Calculated properties

SnSi2Ge3 [Imm2], +1% uniaxial strain along [001]; r2SCAN; lattice constant a 4.035 Å; lattice constant b 12.10 Å; lattice constant c 5.794 Å; density 4.610 g/cm³; mean distance to the nearest neighbour 2.436 Å; shortest distance from Sn to its first shell of neighbours 2.602 Å
Ba2ZrTiO6 [Fm-3m]; LDA; static permittivity 77.1
HgSTe4 [Pmmn]; MACE-MPA-0 (machine-learned potential); energy of formation 0.07 eV/atom
PtS2 [P-3m1], -0.5% [11-20] uniaxial strain; GFN1-xTB (tight binding); energy relative to the unstrained cell -59.21 meV/atom; uniaxial stress, positive in tension 7.524 GPa